Task: estimate the PBEsol result for α-Si3N4 (-1.5% biaxial strain in the (11-20) plane).
Answer: energy relative to the unstrained cell 6.893 meV/atom and mean in-plane stress, positive in tension -6.977 GPa

Task: estimate the PET-OMAD-S (machine-learned potential) result for W6Ag in Fmmm (+1.6% biaxial strain in the (100) plane, other dimensions held).
Answer: energy relative to the unstrained cell 13.44 meV/atom and mean in-plane stress, positive in tension 8.144 GPa

Task: estimate the PET-MAD-S 1.6 (machine-learned potential) result for TaNiAl2 in I-4m2 (+3% uniaxial strain along [110], other dimensions held).
Answer: energy relative to the unstrained cell 12.90 meV/atom and uniaxial stress, positive in tension 8.961 GPa

Task: estimate the PBEsol result for zinc-blende GaBi (+0.8% uniaxial strain along [001]).
Answer: energy relative to the unstrained cell 0.219 meV/atom and uniaxial stress, positive in tension 0.291 GPa

Task: estimate the LDA result for ordered Ga0.5Al0.5P in P3m1 (+1.5% uniaxial strain along [0001]).
Answer: energy relative to the unstrained cell 2.299 meV/atom and uniaxial stress, positive in tension 2.549 GPa

Q: What does PET-OMat-S (machine-learned potential) give for SiGe in Pmma (-1% biaxial strain in the (001) plane)?
A: The energy relative to the unstrained cell is 1.882 meV/atom and the mean in-plane stress, positive in tension is -1.381 GPa.

Task: estimate the PET-MAD-S 1.6 (machine-learned potential) result for Cs2ZnBr4 in Pnma (+0.5% uniaxial strain along [010]).
Answer: energy relative to the unstrained cell 0.060 meV/atom and uniaxial stress, positive in tension 0.093 GPa

Task: estimate the Tersoff (force field) result for ordered Ge0.75Si0.25 in P-3m1 (+2% biaxial strain in the (11-20) plane).
Answer: energy relative to the unstrained cell 9.495 meV/atom and mean in-plane stress, positive in tension 3.354 GPa

Q: What does PET-MAD-S 1.6 (machine-learned potential) give for ordered Mg0.25Zn0.75O in P3m1 (-1% uniaxial strain along [0001])?
A: The energy relative to the unstrained cell is 0.455 meV/atom and the uniaxial stress, positive in tension is -1.239 GPa.

Q: What does PBE give for PbSiC2 in P3m1 (-1% biaxial strain in the (10-10) plane)?
A: The energy relative to the unstrained cell is 2.977 meV/atom and the mean in-plane stress, positive in tension is -3.386 GPa.

Q: What does PBE give for ordered Ge0.25Si0.75O2 in C2/m (+3% biaxial strain in the (100) plane) (remark: doubtful)?
A: The energy relative to the unstrained cell is 23.47 meV/atom.

Q: What does MACE-MPA-0 (machine-learned potential) give for TiSi in Cmmm (-0.5% biaxial strain in the (010) plane)?
A: The energy relative to the unstrained cell is 0.404 meV/atom and the mean in-plane stress, positive in tension is -0.940 GPa.